Computed values

Si dangling bond (backed by three C) with N in place of the Si near the interface of nitrided SiO2 on the polar faces of 4H-SiC, 4H-SiC (0001) Si-face/SiO2 after nitridation, interface 1, 0.7 Å into the 4H-SiC by HSE06 (remark: one site in one model) -> net spin moment (charge state 0) 0.00 μB, length of the N atom's shortest bond, to C (charge state 0) 1.577 Å, intrinsic atomic orbital (IAO) charge of the N atom (charge state 0) -0.27 e